Calculated properties

At the r2SCAN level, tripotassium hexafluorocobaltate (K3CoF6) (#225) (gap: own, wavelength: 589, thickness: 500) shows a birefringence Δn at 589 nm of 0.000.